Crystal & Symmetry & Functional & Result \\
\hline
La5AuSe8 & I-4 & r2SCAN+rVV10 & hydrostatic pressure coefficient of the energy gap 6.5 meV/GPa; calculated hydrostatic deformation potential of the gap (dE_g/dlnV) -0.43 eV; calculated dE_g^dir/d ln V -0.38 eV; bulk modulus of elasticity 65.6 GPa \\
Co$_{5}$GaS$_{8}$ & F$\bar{4}$3m, cubic & r²SCAN & hydrostatic pressure coefficient of the energy gap -15.3 meV/GPa; calculated hydrostatic deformation potential of the gap (dE_g/dlnV) 1.77 eV; calculated dE_g^dir/d ln V 0.79 eV; normalized volume derivative of the magnetic moment, (V/M)(dM/dV) 0.99; bulk modulus of elasticity 116 GPa \\